Simulation summary

| Compound | Space group | System | Theory | Remark | Result |
|---|---|---|---|---|---|
| hydroxyl-covered monoclinic ZrO2(-111) with a bridging OH density of 4.5 × 10¹⁴ cm⁻² | - | Zr atom (in Br3Zr; bonded to 3 Br, and to 3 O of the surface) of the adsorbed product of the step O-H* + ZrBr4 → O-ZrBr3* + HBr, surface coverage 0.75 nm⁻² | r²SCAN on r²SCAN+rVV10 geometries | the product may have lower forms | Q_Bader of Zr (ground state) 2.43 e; final-state partial charge on Zr from Bader analysis, including the charge of the core hole 2.36 e; screening electrons gained by the adsorbate with the core hole (Bader count, which overstates charge transfer) 0.53 |
| cubic Y2O3 | Ia-3 | Hf on Y's site next to Zr on Y's site, charge 0, on the Y site with 6 O at 2.25 to 2.33 Å, atom: Zr with 5 O at 2.09 to 2.36 Å, part of the defect | r²SCAN | - | QTAIM atomic charge of Zr in the ground state 1.75 e |
| ordered Hf0.5Zr0.5O2 | Pc | lanthanum-hydrogen pair (La_Hf–H_i), polar orthorhombic phase, Hf and Zr in alternate (001) planes, charge -2, atom: Zr with 7 O at 2.01 to 2.29 Å and 1 H at 2.02 Å, 2.0 Å from the defect | r²SCAN | - | QTAIM atomic charge of Zr in the ground state 2.59 e; shift in the QTAIM atomic charge of Zr from its value in the defect-free crystal -0.08 e |
| α-Al2O3(0001) chlorinated to 5.1 terminal Cl and 5.1 bridging OH per nm² | - | Zr atom (in C6H18N3Zr; bonded to 3 N, and to O and Cl of the surface) of the adsorbed product of the step O-H* + Zr(NMe2)4 → O-Zr(NMe2)3* + HNMe2, surface coverage 0.73 nm⁻² | r²SCAN on r²SCAN+rVV10 geometries | the product may have lower forms | Q_Bader of Zr (ground state) 2.35 e; final-state partial charge on Zr from Bader analysis, including the charge of the core hole 2.25 e; screening electrons gained by the adsorbate with the core hole (Bader count, which overstates charge transfer) 0.26 |
| alpha-quartz SiO2 | P3_221 | zirconium-copper pair (Zr_Si–Cu_i), charge +1, atom: Zr with 4 O at 1.91 to 2.00 Å, part of the defect | r²SCAN | - | QTAIM atomic charge of Zr in the ground state 2.61 e |
| single interstitial Zr atom in a-InGaZnO4 | - | net charge +4, mean of per-cell minimum-energy sites | r²SCAN | a learned potential made the glass | Bader charge on the Zr atom 2.69 e; total spin magnetic moment 0.0 Bohr magnetons |